First-principles data

Formula	Theory	Remark	Conduction band offset Ec(GaAs0.1875P0.375Sb0.4375) − Ec(Zn0.5Cd0.5S0.8125Te0.1875) [eV]
Zn0.5Cd0.5S0.8125Te0.1875/GaAs0.1875P0.375Sb0.4375 on Ge(110)	HSE06+SOC	this method failed a lab check: barrier for electrons	0.415